Simulation summary

gaseous MnCp(CO)(NH3), name: ammine(carbonyl)(cyclopentadienyl)manganese by ωB97M-V//ωB97X-D3(BJ) (remark: a ground state's spin is unsure) → electronic energy difference E(quintet) − E(triplet) 0.13 eV